Simulation summary

Q: What does r²SCAN+rVV10 give for monoclinic LiGeO₂F in P2₁/m?
A: The modulus of elasticity is 248 GPa.

Task: estimate the r²SCAN+rVV10 result for monoclinic CsSc₃Te₅ in C2/m.
Answer: modulus of elasticity 49 GPa

Q: What does r²SCAN+rVV10 give for triclinic MgZn₂In₄Al₃SnSbN₁₂ in P1?
A: The modulus of elasticity is 195 GPa.

Task: estimate the r²SCAN+rVV10 result for Li6Mg5Ni14Cu4Bi16 in R-3m.
Answer: modulus of elasticity 84 GPa

Task: estimate the r²SCAN result for orthorhombic Si₅O₄N₄ in Pmc2₁.
Answer: modulus of elasticity 225 GPa

Task: estimate the r²SCAN result for Ba3V6O17(O2) in P1.
Answer: modulus of elasticity 64 GPa

Task: estimate the r²SCAN result for triclinic Si₃₉C₄₁ in P1.
Answer: modulus of elasticity 473 GPa

Task: estimate the r²SCAN+U result for triclinic Ni₅OF₈ in P1̄.
Answer: modulus of elasticity 115 GPa

Q: What does r²SCAN give for tetragonal Hf₂Zr₄Ru₅Pt₂ in I4/mmm?
A: The modulus of elasticity is 224 GPa.

Q: What does r²SCAN give for trigonal Ni₃Pt₈Cu in P3̄m1?
A: The modulus of elasticity is 236 GPa.

Task: estimate the r²SCAN result for triclinic CuZn₁₄Ga₃Al₆TaV₇N₃₂ in P1.
Answer: modulus of elasticity 208 GPa

Task: estimate the r²SCAN+U result for tetragonal CoSbO₄ in I4₁md.
Answer: modulus of elasticity 280 GPa